Formula & Symmetry & Case & Theory & Mean atomic volume [Å^3/atom] \\
\hline
Sn$_{2}$Nb$_{2}$O$_{7}$ & C2/m & - & LDA & 13.3 \\
Cr$_{3}$PtN & P$\bar{4}$m2 & - & OFR2 & 11.8 \\
InAl$_{3}$P$_{2}$SbAs & Cm & (100) in-plane biaxial strain of -2% & PET-MAD-S 1.6+D3(BJ) (machine-learned potential) & 23.3 \\
Rb2YBiS4 & P2/m & - & r2SCAN & 28.1 \\
Nb3RuMo4 & P4/mmm & - & HSE06 & 16.0 \\
Ti$_{3}$In$_{5}$ & Cmmm & - & r2SCAN & 19.9 \\
RbY$_{2}$TlSe$_{4}$ & P$\bar{6}$m2 & (11$\bar{2}$0) in-plane biaxial strain of +2% & r2SCAN & 30.7 \\
Fe$_{3}$MnNi$_{8}$ & C2/m & - & MACE-MPA-0 (machine-learned potential) & 11.3 \\